Simulation summary

formula & theory & remark & result \\
\hline
ring opening of adsorbed cyclo[C(CHC)CHCHCHCH] to CHCHCHCHCCHC* on Ru(10-11) & RPBE//rev-vdW-DF2 & not checked against measurements & reaction energy with each species adsorbed separately 0.21 eV \\
gas-phase reaction Al(CH3CH2CH2CH2)(CH3)2 → AlH(CH3)2 + CH3CH2CHCH2 & transition-state theory on r2SCAN-D4//PBE0-D3(BJ) with Lindemann falloff & the same calculation in ωB97M-V missed its lab check on main-group rates; the saddle lies below the separated products & log10(k/s⁻¹) at 300 °C and 100 Pa N2 3.6 \\